DFT results

crystal	symmetry	case	functional	remark	CBM depth below vacuum [eV]
In2Ga2Se3Te	No. 6	two-dimensional structure, 2 monolayers	rVV10	doubtful	4.90
CdHg2Zn2Te5	R3m	(010) surface, 8.9 Å film	LDA	-	4.30
KIrS2	R3m	(11-20) surface, 16.6 Å film	HSE06	-	2.47
RbTiSe2	-	(001) film, about 8 Å thick (on the ordered crystal's own axes), with S for the outermost Se	r2SCAN	-	3.65
(100)-oriented Ga2BN2P surface	No. 44	4.8-Å-thick slab	r2SCAN	-	4.40
(010)-oriented SnGeBi2Se5 surface	No. 8	8.7-Å-thick slab	PBEsol	-	4.37
(100)-oriented ordered In0.4Al0.6Sb surface	No. 119	8.9-Å-thick slab	HISS	-	3.87
CaPS3	-	substitutional Se impurity at the P site (Se_P) in a sheet, on 1 of 6 sublattice sites	PBEsol+D3(BJ)	doubtful: the cell's symmetry or starting geometry may have kept it from a lower structure	5.75
Be2ZnTe3	Cc	(010) surface, 18.3 Å film	HSE06	-	3.12
Pb2Sn2SeTe3	R-3m	(10-10) surface, 6.4 Å film	HSE06	-	4.20
(11-20)-oriented MoAlN2 surface	No. 156	6.0-Å-thick slab	PBEsol	-	3.61
(100)-oriented LiSr2RuO6 surface	No. 87	5.4-Å-thick slab	PBEsol	-	5.34
BeHg3S4	I-42m	(100) surface, 11.2 Å film	HSE06	-	5.28
(100)-oriented Ba2ZnBi2 surface	No. 36	9.7-Å-thick slab	EV93	-	2.58
(010)-oriented ordered Mg0.5Cd0.5S surface	No. 59	13.2-Å-thick slab	MS2	-	3.85
(100)-oriented BaAlSiF surface	No. 129	8.4-Å-thick slab	PBEsol	-	3.40
(010)-oriented RbGeF2Cl surface	No. 11	12.0-Å-thick slab	r2SCAN	-	2.13
(100)-oriented HgGeSe surface	No. 31	7.8-Å-thick slab	r2SCAN	-	4.02
BaGaAlTe4	-	slab cut parallel to the (100) plane, around 8 Å in thickness, indices relative to the ordered structure's axes, outermost Te exchanged for S	HSEsol	-	2.97
CaSb2F12	No. 2	two-dimensional structure, 1L nanosheet	MS1	-	5.21
wolframite-type ScNbO4	P2/c	(010) surface, 11.3 Å film	PBEsol	-	3.45
InAlS3	-	two-dimensional structure	r2SCAN	-	4.47
(010)-oriented ordered Hg0.5Zn0.5S surface	No. 31	8.0-Å-thick slab	r2SCAN	-	4.26
(10-10)-oriented SrSiV2O8 surface	No. 147	13.8-Å-thick slab	rVV10	-	5.60